DFT results

At the r²SCAN+rVV10 shifted to the HSE06 gap level, CsSrI3 (Cmcm) shows a direct-transition absorption onset at α = 1 × 10⁴ cm⁻¹ of 5.17 eV, a calculated absorption onset relative to the band gap of 0.40 eV, a direct-transition absorption onset at α = 10 × 10⁴ cm⁻¹ of 5.66 eV, a direct absorption coefficient at 589 nm of 0.00 per μm and an ideal solar cell efficiency η (thickness L = 0.5 μm, direct absorption) of 0.0 %.

At the r²SCAN+rVV10 shifted to the HSE06 gap level, Sr₅PbS₆ (C2/m) shows a direct-transition absorption onset at α = 1 × 10⁴ cm⁻¹ of 3.89 eV, a calculated absorption onset relative to the band gap of 0.51 eV, a direct-transition absorption onset at α = 10 × 10⁴ cm⁻¹ of 4.33 eV, a direct absorption coefficient at 589 nm of 0.00 per μm and an ideal solar cell efficiency η (thickness L = 0.5 μm, direct absorption) of 0.3 %.

According to r²SCAN+rVV10 shifted to the HSE06 gap, C₈H₁₆MnN₆O₈ (P2₁/c) has a direct-transition absorption onset at α = 1 × 10⁴ cm⁻¹ of 4.79 eV, a calculated absorption onset relative to the band gap of 0.08 eV, a direct-transition absorption onset at α = 10 × 10⁴ cm⁻¹ of 5.72 eV, a direct absorption coefficient at 589 nm of 0.00 per μm and an ideal solar cell efficiency η (thickness L = 0.5 μm, direct absorption) of 0.0 %.

At the r²SCAN+U shifted to the HSE06 gap level, perovskite YCrO₃ shows a direct-transition absorption onset at α = 1 × 10⁴ cm⁻¹ of 4.67 eV, a calculated absorption onset relative to the band gap of 0.24 eV, a direct-transition absorption onset at α = 10 × 10⁴ cm⁻¹ of 5.25 eV, a direct absorption coefficient at 589 nm of 0.00 per μm and an ideal solar cell efficiency η (thickness L = 0.5 μm, direct absorption) of 0.0 %.